First-principles data

GGA-PBEsol predicts that a NiZnAl4(100) slab in I422 (9.1 Å film) has an average nearest-neighbor distance of 2.423 Å, a film thickness measured between the outermost atomic centers of 7.504 Å and a shortest nearest-neighbor distance of 2.378 Å.
GGA-PBE gives a CsCNO(010) slab in Pnma (9.6 Å film) a calculated direct band gap of 4.428 eV.